With PBEsol+D3(BJ), we obtain for a (100) film of SnMg (with a thickness of about 11 Å, orientation given in the ordered crystal's own axes) a calculated band gap of 0.00 eV. Calculations on a neutral vacancy on the silver sublattice in delafossite silver aluminium oxide (R-3m, no. 166) (supercell of 28 atoms) with PBE yield a net spin moment of the cell of 1.001 μB and a largest spin moment on one atom of 0.091 μB. Calculations on a (010) slab of Al3BP4 (Cm, no. 8) (slab thickness = 7.4 Å) with PBE0@PBE yield a calculated smallest direct gap of 3.045 eV. With r2SCAN+rVV10, we obtain for ZrNbMo4S12 (Cm) a density of states within about 0.4 eV of the Fermi level of 0.394 states/eV per atom and an energy of mixing from NbMo2S6 and ZrMo2S6 in the Cm structure of 2.525 meV/atom. Calculations on a (010) slab of diaspore (HAlO2) (slab thickness = 5.7 Å) with WC yield an ionization energy of 7.28 eV. Calculations on a neutral titanium-on-zirconium antisite defect (8-fold site) in TiZr2HfO8 (I-4, no. 82) (supercell of 24 atoms) with HSE06 yield a calculated widest gap near the Fermi level of 4.053 eV and a calculated gap between filled and empty levels of 4.053 eV. Calculations on neutral interstitial hydrogen in Ge2SiN4 (Cc, no. 9) (relative to the pure elements, supercell of 28 atoms) with PBE (remark: doubtful: it includes the strain energy of another functional's geometry) yield a formation energy of 2.16 eV. Calculations on a lanthanum-for-yttrium substitution (site 2 of 2) in NbTaY2O8 (C2, no. 5) (substituted fraction x = 1/4) with PET-OMat-S (machine-learned potential) yield a substitution energy of 0.29 eV. Calculations on the (110) surface of RuFe2Ni3 (P4/mmm) (7.1 Å film) with PET-OMat-S (machine-learned potential) yield a surface energy of 2.44 J/m². With PBEsol, we obtain for Hf substituting for Na in NaAlGe (P4/nmm) (12.5% Hf) a lattice constant a of 4.166 Å, a lattice constant c of 7.276 Å, a mean distance from the doped site to its 13 nearest neighbours of 3.244 Å and a change in volume per atom of -0.569 %. Calculations on FeNi4 (Immm) with LDA yield a volume of 10.2 Å³ per atom. Calculations on Al2GaInP4 (P3m1, no. 156) with r2SCAN0 yield a calculated widest gap near the Fermi level of 2.916 eV and a calculated gap between filled and empty levels of 2.916 eV. Calculations on the (110) surface of InBi (F-43m) (14.5 Å film) with PBE (remark: doubtful) yield a density of states within about 0.2 eV of the Fermi level of 0.055 states/eV per atom. Calculations on AlGa2In2As5 (R3m, no. 160) with PBE yield a lowest optical phonon at the zone centre (negative if imaginary) of 35.32 cm⁻¹. Calculations on Al7Ni (I4/mmm, no. 139) with PBE yield a density of states within about 0.4 eV of the Fermi level of 0.347 states/eV per atom. Calculations on a (0001) slab of hexagonal niobium disilicide (slab thickness = 4.4 Å) with r2SCAN yield a density of states within about 0.2 eV of the Fermi level of 0.652 states/eV per atom.